compound, space group, case, functional, remark, result
ordered In0.5Al0.5P0.75As0.25, Cm, "Sn_As, 1 of 4 replaced", PBEsol, "doubtful: the moment doesn't fit the electron count, so bands are partly filled on this k-mesh", total spin magnetic moment of the cell 0.547 μ_B; maximum local spin moment 0.071 μ_B
FeNa2GeS4, I-4, "neutral Na_i, simulation box of 32 atoms", r2SCAN, -, total spin magnetic moment of the cell 15 μ_B; maximum local spin moment 3.362 μ_B
zinc blende InN, -, "Rh_In, 1 of 16 replaced", PBEsol, doubtful, total spin magnetic moment of the cell 0.593 μ_B; maximum local spin moment 0.213 μ_B
Si2CN4, Aea2, "Ni substituting for Si, 25% Ni", PBEsol+U, "doubtful: the moment doesn't fit the electron count, so bands are partly filled on this k-mesh", total spin magnetic moment of the cell 3.82 μ_B; maximum local spin moment 1.897 μ_B
akimotoite (MgSiO3), R-3, "Be_Si, 1 of 14 replaced", r2SCAN, -, total spin magnetic moment of the cell 2 μ_B; maximum local spin moment 0.463 μ_B
Gd2O3, Ia-3, "P substituting for O, 1 in 24", PBEsol, -, total spin magnetic moment of the cell 113 μ_B; maximum local spin moment 6.857 μ_B
GeSiN2O, Cc, "Ga substituting for Si, 16.7% Ga", r2SCAN, -, total spin magnetic moment of the cell 1 μ_B; maximum local spin moment 0.154 μ_B
Ga7P4As3, Cm, "neutral Ga vacancy (site 6 of 7), 42-atom cell", LDA, doubtful, total spin magnetic moment of the cell 0.901 μ_B
titanium sulfide TiS3, P21/m, "Co_Ti, 1 of 8 replaced", r2SCAN, -, total spin magnetic moment of the cell 1 μ_B; maximum local spin moment 1.187 μ_B
cadmium mercury zinc telluride Cd3HgZn2Te6, P3m1, "As_Te (site 6 of 6), 4.17% As doping", PBEsol, "doubtful: the moment doesn't fit the electron count, so bands are partly filled on this k-mesh", total spin magnetic moment of the cell 0.531 μ_B; maximum local spin moment 0.064 μ_B
ordered MgGe0.5Si0.5O3, P21/c, "neutral V_Ge, simulation box of 40 atoms", optB88-vdW, -, total spin magnetic moment of the cell 4.001 μ_B; maximum local spin moment 0.448 μ_B
scheelite-type MoBaO4, I41/a, "Co_Mo, 1 of 4 replaced", DSH, -, total spin magnetic moment of the cell 3 μ_B